| crystal | symmetry | case | method | remark | result |
|---|---|---|---|---|---|
| Pa2Co6B (331) surface | Fm-3m | - | r²SCAN | - | γ_surf 2.17 J m-2 |
| Bi4SnTe7 | P-3m1 | - | r2SCAN+rVV10 | - | shear modulus 20 GPa; Young's modulus E 49 GPa |
| SrNiSi3 | I4mm | - | anisotropic Eliashberg theory in r2SCAN | - | anisotropic Eliashberg Tc with the r2SCAN functional (incl. SOC correction, if any) 0.9 K |
| Mg2VF6 | P42/mnm | - | r2SCAN+U | - | crystallographic density D_x 3.46 g cm⁻³; formation energy ΔE_cp relative to the most competing phases 4 meV/atom |
| Dy2Ni12As7 | P-6 | - | r²SCAN | - | electron group velocity at the Fermi surface 1.94 10⁵ m/s |
| Rh7Ge | Cmmm | - | r²SCAN | - | bulk modulus B 263 GPa |
| CaCu3Sn4O12 | Im-3 | temperature: 300, mass of: Ca, mass: 10.0 | Boltzmann equation in the hybrid HSE06, with Ca's mass set to 10 | - | average phonon linewidth-to-frequency ratio at 300 K from the HSE06 Boltzmann transport equation with the mass of one element altered 2.41 %; wave-like tunneling fraction of κ_L at 300 K from the HSE06 Boltzmann transport equation with one element's atomic mass altered 11.16 %; HSE06-BTE ratio of four-phonon to total scattering for heat-conducting modes at T = 300 K, with the mass of one atomic species altered 12.1 %; phonon mean free path at 50% cumulative lattice thermal conductivity at 300 K (BTE, HSE06, one element's mass changed) 29.4 nm |
| Fe8In2Sn (112) surface | C2/m | - | r²SCAN | - | work function Φ 4.53 eV |
| CaScAlSiO6 | P21/c | - | r²SCAN | - | theoretical bandgap energy 5.56 eV |
| CuAlGeS4 | I-4 | - | HSE | - | theoretical bandgap energy 2.97 eV |
| YZr4O9 | P1 | - | r²SCAN | - | theoretical Kane energy at the minimum direct band gap 0.06 eV |
| LaPd2Al2 | P4/nmm | (101) surface | r²SCAN | - | γ_surf 1.35 J m-2 |
| PtTeBr2 | P-1 | - | r2SCAN+rVV10 | - | net spin moment 0.00 μB/atom |
| Ca3Ga2P4 | C2/c | - | r2SCAN+rVV10 | - | theoretical bandgap energy 1.31 eV |
| LiBiSiO4 | Pnma | - | r2SCAN with independent particles and HSE06's gap, where absorption reaches 1 per μm | by direct transitions alone, 0.44 eV above the indirect gap | photon energy at α = 1 × 10⁴ cm⁻¹ 5.13 eV |
| BiWSbO6 | C2 | - | G0W0 with spin-orbit coupling | - | theoretical bandgap energy 3.58 eV |